Within HSE06 hybrid DFT, tetragonal zirconium oxysulfide is found to have a computed band gap of 1.66 eV.